Simulation summary

When LaTaO4 in Pbca, no. 61 (-1.2% biaxial strain in the (001) plane) is calculated with r2SCAN, the calculated bandgap is 3.17 eV.
We ran HSE06 on ZrVS2Se2 in P-6m2, no. 187 and found that its calculated bandgap is 0.00 eV.
When BaZnCu2P2 in P-3m1, no. 164 is calculated with PBEsol, the calculated bandgap is 0.00 eV.
In the lab, W2B (I4/mcm) at ambient pressure shows a band gap of 0 eV (a metal, no gap). We ran HISS+SOC on W2B in I4/mcm, no. 140 (at 9 GPa) and found that its calculated bandgap is 0.00 eV.
When Ga3Al3N4P2 in P3m1, no. 156 (-4.5% uniaxial strain along [11-20]) is calculated with r2SCAN, the calculated bandgap is 0.00 eV.
We ran HSE06 on Ba2SiO4 in P21/m (-3.6% biaxial strain in the (100) plane, other dimensions held) and found that its calculated bandgap is 6.46 eV.
In the lab, Mg3P2 (Ia-3) shows a band gap of 1.6 eV (approximate value). We ran DD-RSH-CAM on Mg3P2 in C2/m, no. 12 and found that its calculated bandgap is 2.07 eV.
When C10H8Cl2AgI2N2 in P-1, no. 2 (-3.6% biaxial strain in the (001) plane, other dimensions held) is calculated with HSE06+D3(BJ), the calculated bandgap is 0.00 eV.
When CaMgSn2Al in I-4m2, no. 119 (on the lattice of CaMgGa2Al) is calculated with r2SCAN, the calculated bandgap is 0.00 eV.
We ran PBEsol+DMFT on C10H24Cu2N4O8 in P-1, no. 2 (remark: not the ground state) and found that its calculated bandgap is 1.88 eV.
We ran MN15-L on Sc2C in P-3m1, no. 164 and found that its calculated bandgap is 0.00 eV.
We ran r2SCAN on La2Rh4IrAs3 in P-4m2 and found that its calculated bandgap is 0.00 eV.